## monoclinic hafnium dioxide, defect pair of the H interstitial and the N interstitial (H_i–N_i), spin magnetic moments of 1 and 0 μB in charge states +3 and +2, respectively, metastable in charge state +2
DFT-r2SCAN results
remark: the pair isn't bound at some charges; the host also self-traps holes; from an extrapolated curve; such barriers missed their lab check, and real ones can be far lower
hole capture barrier E_b (classical, CCD, initial charge state q = +2): 0.09 eV
Marcus-theory energy barrier to hole capture, initial charge +2: 0.09 eV